[DFT (r2SCAN)] Al2Ir2FeCrTi2 [P-4m2, No. 115]: Ti–Fe nearest-neighbor distance = 2.58 Å, Ti–Ir nearest-neighbor distance = 2.58 Å, Fe–Al nearest-neighbor distance = 2.59 Å, Ir–Al nearest-neighbor distance = 2.59 Å, Cr–Al nearest-neighbor distance = 2.65 Å